First-principles data

Calculations on a vacant Cd site (Va_{Cd}) in ordered CdTe₀.₂₅Se₀.₇₅ (No. 215) (at the allowed chemical potentials that minimize its formation energy) with r2SCAN+rVV10 with HSE06 band edges (remark: further charges may be stable) yield a ΔEf(q = +4) with the Fermi energy at the VBM of 2.37 eV, a ΔEf(q = +3) with the Fermi energy at the VBM of 1.84 eV, a ΔEf(q = +2) with the Fermi energy at the VBM of 1.64 eV, a ΔEf(q = 0) with the Fermi energy at the VBM of 2.22 eV, a ΔEf(q = -1) with the Fermi energy at the VBM of 2.63 eV and a ΔEf(q = -2) with the Fermi energy at the VBM of 3.35 eV.
With r²SCAN, we obtain for the interface between Nb₀.₈Y₀.₂O₂.₃ and ML WSe₂ (remark: a learned potential made the glass; this method failed its lab check) a ρ (insulator) of 4.022 g/cm³ and a high-frequency dielectric constant of the insulator of 3.950.
Calculations on V₆FeRu₅ (No. 71) with r2SCAN with spin–orbit coupling yield an orbital contribution to the Fe magnetic moment with spins oriented along the a axis of 0.039 μB and a local orbital moment on Fe for spin quantisation along the c axis of 0.039 μB.
Calculations on MnCoAlSi (No. 47) with r2SCAN with spin–orbit coupling yield an orbital contribution to the Mn magnetic moment with spins oriented along the a axis of 0.023 μB, an orbital contribution to the Co magnetic moment with spins oriented along the a axis of 0.021 μB, an orbital contribution to the Al magnetic moment with spins oriented along the a axis of 0.000 μB, a local orbital moment on Mn for spin quantisation along the c axis of 0.019 μB, a local orbital moment on Co for spin quantisation along the c axis of 0.024 μB and a local orbital moment on Al for spin quantisation along the c axis of 0.002 μB.
Calculations on a Mo-on-In substitution (Mo_{In}) in amorphous InGaZnO₄ (average over sites) with HSE (remark: this method failed its lab check; a learned potential made the glass; only 1 of 6 sites gave a value) yield a transition level ε(0/−1) measured from the VBM of 3.64 eV and a transition level ε(0/−1) measured down from the CBM of -0.86 eV.
With r²SCAN, we obtain for M-type hexaferrite SrFe₁₂O₁₉ a magnon energy bandwidth of 185 meV.
With r²SCAN, we obtain for 197Au Mössbauer spectroscopy of CaYPtAu (No. 38) a gold quadrupole splitting Δ of 1.68 mm/s, a zz component of the Au electric-field-gradient tensor in its principal axis system of 15.2 ×10²¹ V/m² and an Au quadrupolar asymmetry parameter ηQ of 0.49.
Calculations on LiAuSn (P63/mmc) with r²SCAN yield a lowest volume plasmon energy Ep of 9.63 eV.
Calculations on free carriers (electrons) in La₃CuSiSe₇ (No. 173) with r2SCAN with spin–orbit coupling yield a thermopower S with 1e+21 carriers/cm³ at 900 K of -63 uV/K.
Calculations on ordered Mg₀.₂Zn₀.₈Se (No. 156) with r2SCAN with spin–orbit coupling yield an intrinsic electrical conductivity in the a direction divided by the relaxation time at 900 K of 3.5e-05 ×10¹⁸ per Ω m s and a σc/τ (undoped, 900 K) of 2.3e-05 ×10¹⁸ per Ω m s.
Calculations on CoNiIr (No. 63) with r2SCAN with spin–orbit coupling yield an orbital contribution to the Co magnetic moment with spins oriented along the a axis of 0.082 μB, an orbital contribution to the Ir magnetic moment with spins oriented along the a axis of 0.088 μB and an orbital moment μL of Ir for b-axis magnetisation of 0.106 μB.
Calculations on a Ga-on-Ge substitution (Ga_{Ge}) in alpha-GeTe (No. 160) with HSE yield a transition level ε(0/−1) measured from the VBM of 0.00 eV and a transition level ε(0/−1) measured down from the CBM of 0.73 eV.
Calculations on CoFeCr₄S₈ (No. 216) with r²SCAN yield a NN Co–S separation of 2.29 angstrom, a NN Fe–S separation of 2.30 angstrom and a NN Cr–S separation of 2.40 angstrom.
Calculations on La₂CuAu (No. 38) with r²SCAN yield a magnitude of CQ(Au) of 327 MHz and a highest nuclear quadrupole resonance frequency of gold of 164 MHz.
Calculations on Ba₈Au₂S (No. 12) with r²SCAN yield a zz component of the Au electric-field-gradient tensor in its principal axis system of -6.17 ×10²¹ V/m², an Au quadrupolar asymmetry parameter ηQ of 0.22, a magnitude of CQ(Au) of 81.6 MHz, a highest nuclear quadrupole resonance frequency of gold of 41.1 MHz and a S quadrupolar asymmetry parameter ηQ of 0.25.
With HSE06 with spin–orbit coupling, we obtain for ordered Mg₀.₂Zn₀.₈Te (No. 156) an intrinsic Seebeck coefficient at 900 K with DOS scattering of -1068 uV/K.